First-principles data

At the r2SCAN level, Sn₂CaTe₃ (space group P3̄m1, no. 164) shows a strong-absorption onset (α = 10 μm⁻¹) of 1.581 eV, a reflectivity R(λ = 589 nm) of 54.31 %, an optical constant n at 589 nm of 5.797, a k (589 nm) of 2.134, an optical constant n at 193 nm of 0.946 and a k (193 nm) of 1.532.
According to vdW-DF2, β-SrGeP₂O₈ has a strong-absorption onset (α = 10 μm⁻¹) of 4.488 eV, a reflectivity R(λ = 589 nm) of 8.223 %, an optical constant n at 589 nm of 1.804, a k (589 nm) of 0.000, an optical constant n at 193 nm of 1.840 and a k (193 nm) of 0.207.
At the r2SCAN level, W₂Ca₆N₆O (space group R3̄, no. 148) (external pressure of 9 GPa) shows a strong-absorption onset (α = 10 μm⁻¹) of 1.931 eV, a reflectivity R(λ = 589 nm) of 27.36 %, an optical constant n at 589 nm of 3.006, a k (589 nm) of 0.710, an optical constant n at 193 nm of 1.978 and a k (193 nm) of 1.452.
According to revM06, Mg2Hg3S5 (space group I-4m2) has a strong-absorption onset (α = 10 μm⁻¹) of 3.598 eV, a reflectivity R(λ = 589 nm) of 15.23 %, an optical constant n at 589 nm of 2.280, a k (589 nm) of 0.000, an optical constant n at 193 nm of 2.190 and a k (193 nm) of 1.020.